- Ba2CuAs3 (Fmmm): r²SCAN+rVV10 formation energy per atom -0.92 eV/atom
- Cu1 Ga1 Pd1 Zr1 (F-43m, cubic): r2SCAN formation energy per atom -0.55 eV/atom
- Dy3 Na4 Se8 Tm1 (R-3m, rhombohedral): r²SCAN+rVV10 formation energy per atom -1.99 eV/atom
- Hf2 Mn1 Ni3 (P6_3/mmc, hexagonal): r2SCAN formation energy per atom -0.40 eV/atom